| crystal | case | method | result |
|---|---|---|---|
| the reactant complex of the gas-phase protolysis In(OH)Cl2 + H2O → In(OH)2Cl + HCl | singlet | ωB97X-D3(BJ) | distance between the H and Cl atoms that become bonded in the reaction 3.17 Å; hydrogen-chlorine bond order from Mayer analysis for the bond that the reaction forms 0.00 |
| saddle point for the gas-phase WO(CH3O)Cl3 + CH3OH → WO(CH3O)2Cl2 + HCl protonolysis reaction | singlet-state reaction | ωB97X-D3(BJ) | bond-forming H···Cl distance 1.47 Å; Mayer bond order (MBO) of the H–Cl bond being formed 0.62 |
| reactant-side complex (gas-phase protolysis, Nb(OH)Cl4 + H2O → Nb(OH)2Cl3 + HCl) | spin multiplicity 1 | ωB97X-D3(BJ) | distance between the H and Cl atoms that become bonded in the reaction 2.69 Å; hydrogen-chlorine bond order from Mayer analysis for the bond that the reaction forms 0.00 |
| entrance-channel complex of the protolysis HfCl4(g) + (CH3)3CNH2(g) → Hf((CH3)3CNH)Cl3(g) + HCl(g) | spin multiplicity 1 | ωB97X-D3(BJ) | distance between the H and Cl atoms that become bonded in the reaction 2.67 Å; hydrogen-chlorine bond order from Mayer analysis for the bond that the reaction forms 0.00 |
| the transition state of the gas-phase protolysis MoOCl4 + PH3 → MoO(PH2)Cl3 + HCl | singlet path | ωB97X-D3(BJ) | bond-forming H···Cl distance 1.60 Å; Mayer bond order (MBO) of the H–Cl bond being formed 0.42 |
| reactant-side complex (gas-phase protolysis, RhCl3 + HBr → RhBrCl2 + HCl) | spin multiplicity 1 | ωB97X-D3(BJ) | distance between the H and Cl atoms that become bonded in the reaction 2.61 Å; hydrogen-chlorine bond order from Mayer analysis for the bond that the reaction forms 0.03 |
| reactant complex of the gas-phase protolysis Mo((CH3)3CN)2Cl2 + CH3OH → Mo((CH3)3CN)2(CH3O)Cl + HCl | spin multiplicity 1 | ωB97X-D3(BJ) | distance between the H and Cl atoms that become bonded in the reaction 2.39 Å; hydrogen-chlorine bond order from Mayer analysis for the bond that the reaction forms 0.04 |
| the transition state of the gas-phase silylation SnCl2 + SiHCl3 → Sn(SiCl3)Cl + HCl | singlet path | ωB97X-D3(BJ) | bond-forming H···Cl distance 1.52 Å; Mayer bond order (MBO) of the H–Cl bond being formed 0.48 |
| the transition state of the gas-phase protolysis Ta(CH3)3Cl2 + HCOOH → Ta(HCOO)(CH3)3Cl + HCl | singlet path | ωB97X-D3(BJ) | bond-forming H···Cl distance 1.42 Å; Mayer bond order (MBO) of the H–Cl bond being formed 0.69 |
| the gas-phase protolysis RhCl3 + H2O2 → Rh(OOH)Cl2 + HCl | - | ωB97X-D3(BJ) | distance between the newly bonded H and Cl atoms in the second product 1.28 Å; Mayer bond index for the H-Cl bond formed in the second product 0.99 |